| compound | symmetry | system | theory | remark | volume per atom [Å3/atom] |
|---|---|---|---|---|---|
| ZnGa<sub>4</sub>P<sub>4</sub>S | R3m, rhombohedral | +1.5% (11-20) biaxial strain | MACE-MPA-0 (machine-learned potential) | - | 21 |
| ordered Pd<sub>5</sub>Zn<sub>0.5</sub>Hg<sub>0.5</sub> | C2/m, monoclinic | - | DFT-r2SCAN | - | 15 |
| Sc<sub>5</sub>AlN<sub>6</sub> | P2/m, monoclinic | - | PET-OMAD-S (machine-learned potential) | - | 11 |
| YScAl<sub>2</sub>N<sub>4</sub> | C2/m, monoclinic | - | DFT-PBEsol | - | 11 |
| LaInCu<sub>2</sub>O<sub>4</sub> | P-3m1, trigonal | - | SevenNet-l3i5+D3(BJ) (machine-learned potential) | - | 16 |
| Au4 Br3 I1 Se4 | P1, No. 1 | - | DFT-PBEsol | - | 28 |
| TiCu<sub>2</sub> | Cmcm, orthorhombic | - | EAM (force field) | doubtful: it relaxed to a cell whose proportions differ from the given one's by over 8% | 14 |
| ordered Na<sub>0.5</sub>Li<sub>0.5</sub>Br | P4/mmm, tetragonal | - | PET-OMAD-S (machine-learned potential) | - | 23 |